BiSbTe3, two-dimensional (2D) nanosheet, in-plane uniaxial ε = -1.5%, ⊥ shortest lattice translation / HSE06@PBE / E_vac − E_CBM: 4.00 eV
BN, sheet, +1.5% biaxial strain in its plane / DFT-r2SCAN / E_vac − E_CBM: 0.83 eV
HfZrSiGeTe8, sheet, -1% uniaxial strain along a shortest lattice vector / HSE06@PBE / E_vac − E_CBM: 3.62 eV
SeSn, two-dimensional (2D) nanosheet / MS2 / E_vac − E_CBM: 3.38 eV